DFT results

According to r2SCAN+rVV10, HoOBr (P4/ncc) has a formation energy of -3.30 eV per atom.